{"compound": "polar Pca2₁ phase of HfO₂ with 3.12 cat.% Y and 3.12 cat.% Ta", "system": "stress-free, one Hf₃₀YTaO₆₄ SQS, homogeneous ferroelectric reversal along the tetragonal-mediated path", "method": "PBEsol", "remark": "the same calculation in r2SCAN+rVV10 missed its lab check; real films switch at far lower fields", "E_c (intrinsic, max. path slope, forward) [MV/cm]": 17.2, "homogeneous-switching coercive field from the path's steepest slope, backward [MV/cm]": 18.3}
{"compound": "bare W(110)", "system": "Cl atom (in ClSi; bonded to Si) of the adsorbed product of the step SiH2Cl2 → SiH2Cl* + Cl*, coverage 0.88 per nm²", "method": "r2SCAN on r2SCAN+rVV10 geometries", "remark": "the product may have lower forms", "atoms-in-molecules (AIM) charge on Cl in the ground state [e]": -0.74, "final-state Bader charge of Cl, including the core-hole charge [e]": -0.06, "increase in the adsorbate's Bader electron population with the core hole (an overestimate of the charge transfer)": 0.68}
{"compound": "Ru(C2H5)Cp(CO)2 adsorbed on Ru(10-15) precovered with 8.9 NH per nm²", "system": "supercell area of 1.69 nm²", "method": "rev-vdW-DF2", "remark": "this method missed its lab check on clean surfaces; it binds differently on the clean surface", "ΔΔE_ads vs. clean surface (positive = weaker binding) [eV]": 1.86}
{"compound": "gaseous Ni(PF3)2⁺", "system": "doublet, cation of: bis(trifluorophosphine)nickel", "method": "ωB97X-D3(BJ)", "Ni(center)–P(ligand) distance [Å]": 2.263, "P-Ni-P bond angle [°]": 179}
{"compound": "carborundum (SiC)", "space_group": "P6₃mc", "system": "substitutional P on the Si site at the Si-core 30° Shockley partial in the basal plane, 4H polytype, Burgers vector 1/3⟨1-100⟩, line along ⟨11-20⟩, glide plane (0001), core structure: glide set, with its core atoms paired along the line, one defect per 12.3 Å of line", "method": "HSE06 on r2SCAN geometries", "remark": "not checked against measurements", "equilibrium charge state q at the dislocation core for E_F = E_VBM + E_g/2 [e]": 1, "equilibrium charge state q in the bulk for E_F = E_VBM + E_g/2 [e]": 1}
{"compound": "a 4-atom Sn cluster on bare TiN(100)", "system": "unreacted with the surface", "method": "r2SCAN+rVV10", "remark": "this method missed its lab check", "energy of the heaped or upright form less the flat-lying form [eV]": 0.83}
{"compound": "GaAl7N8", "space_group": "Cm", "system": "interstitial Co, an ordered alloy", "method": "HSE06", "remark": "a lower state may be missing; a charge may not be stable; this method missed its lab check", "max. stable charge state q [e]": 3}
{"compound": "the reaction SiH3F* → SiH3* + F* on Si-terminated Mo3Si(110)", "method": "r2SCAN+rVV10//rev-vdW-DF2", "remark": "not checked against measurements", "reaction energy for separately adsorbed reactants and products [eV]": 0.32}